DFT results

Li2O [Fm-3m], -2% (001) biaxial strain | PBEsol | calculated energy gap: 4.9 eV [experiment: unstrained Li2O (Fm-3m): band gap 8.0 eV (single crystal)]
HfNiGe [F-43m] | r²SCAN | volume per atom: 16 A^3/atom